Calculated properties

Crystal, Symmetry, Functional, Direction-averaged hole mass [m_0]
Li₂SnSiS₄, No. 121, "r2SCAN+rVV10, averaged at 300 K", 0.55
InCrO3, R3c, "r2SCAN+U, averaged at 300 K", 3.37